r2SCAN run on Heusler AlRu2Nb, vanadium-for-Ru substitution, 1 out of 16 finished: substitution energy = 1.11 eV